DFT results

Zr2MoIn [P4/mmm]; the RPA on formation and cohesion (on r2SCAN's orbitals); RPA cohesive energy 5.42 eV atom⁻¹
Hf$_{3}$Pd$_{2}$In$_{3}$ [P$\bar{6}$2m, no. 189]; the RPA on formation and cohesion (on r2SCAN's orbitals); RPA cohesive energy 4.67 eV atom⁻¹
Zr$_{4}$TiN$_{5}$ [I4/m, no. 87]; the RPA on formation and cohesion (on r2SCAN's orbitals); RPA cohesive energy 7.02 eV atom⁻¹
Zr$_{6}$CoBi$_{2}$ [P$\bar{6}$2m, no. 189]; the RPA on formation and cohesion (on r2SCAN's orbitals); RPA cohesive energy 5.43 eV atom⁻¹